DFT results

crystal; system; method; remark; ground-state partial charge on C from Bader analysis [e]; net Bader charge of the core-ionized carbon atom, core-hole charge included [e]; ΔN_Bader of the adsorbate (core-hole state minus ground state, overestimates charge transfer)
hydroxylated m-HfO2(-111) with terminal and bridging OH coverages of 2.3 and 2.3 nm⁻²; "C atom (bonded to 3 H and Si; C-Si 1.87 Å) of intact adsorbed SiMe2Cl2, adsorption density 0.76 nm⁻²"; r2SCAN on r2SCAN+rVV10 geometries; "partly dissociated, with a bond stretched by over 18%; at best metastable, as a reacted form is lower"; -0.71; -1.42; 0.13